At the HSEsol level, the Fe4Pt3Ni(110) surface [#123] (t_film = 9.4 Å) shows a calculated band gap of 0.00 eV.
According to LDA, the Zr2NbAg(110) surface [#123] (t_film = 7.2 Å) has a work function of 3.80 eV.
According to MACE-MPA-0 (machine-learned potential), Ru incorporated on the Ag sublattice (Ru_{Ag}) in AgInSe2 [#166] (1/13 substitution) has a substitution energy of 0.66 eV.
According to HSE06, PbVAsO6 [#149] has a calculated band gap of 1.60 eV.